First-principles data

compound; symmetry; system; theory; result
Ti₂TbN; Cmmm; -; r²SCAN; volume per atom 16.6 Å³/atom
V₂S₃; P2₁/m; -; r²SCAN; "modulus of rigidity 49 GPa; Young modulus 121 GPa"
Ca₅B₂; C2/c; without spin polarization; r²SCAN; volume per atom 26.5 Å³/atom
SnSr₂; Pnma; -; AMSET (on r2SCAN's bands); "electron mobility μ_n in the solar cell 143.9 cm²/Vs; hole mobility in the cell 41.9 cm²/Vs"